orthorhombic Ag5Cu2Au (space group Amm2); EAM (force field) (remark: doubtful: it relaxed to a cell whose proportions differ from the given one's by over 8%); K0 117 GPa
monoclinic Cs2CaZn2S4 (space group C2/m); r²SCAN; K0 32 GPa
rock-salt calcium oxide; rev-vdW-DF2; K0 110 GPa [measured: bulk modulus 110 GPa (NaCl type)]
Hf5C4P (space group Immm); MACE-MPA-0 (machine-learned potential); K0 215 GPa
rhombohedral Sr2PtNi3 (space group R-3m); PBEsol; K0 101 GPa
tetragonal Zn2HfSe4 (space group I-42m); SevenNet-0 (machine-learned potential); K0 28 GPa
Co4CuRhAl2 (space group Cmmm); PET-OMat-S (machine-learned potential); K0 159 GPa
tetragonal Ca4Ag4Bi3Sb (space group I4mm); PET-OMAD-S (machine-learned potential); K0 45 GPa
Cs2AuCuTe2 (space group C2/m); PET-OMat-S+D3(BJ) (machine-learned potential); K0 11 GPa
Sc4Au3Zn (space group P4/mmm); MACE-MPA-0 (machine-learned potential); K0 79 GPa
tetragonal Nb2Mn4GeSi (space group P4/mmm); PBEsol; K0 233 GPa
NaCl-type zirconium monosulfide; PBEsol; K0 149 GPa